[r2SCAN+rVV10] orthorhombic TlTe2 (Cmcm, no. 63): heat of formation = -0.11 eV per atom
[r2SCAN+rVV10] monoclinic Sr2AuP (P21/m, no. 11): heat of formation = -1.06 eV per atom
[r2SCAN meta-GGA] monoclinic AgVOF4 (P21/c, no. 14): heat of formation = -2.48 eV per atom
[r2SCAN+rVV10] NaDySe2 (R-3m): heat of formation = -2.00 eV per atom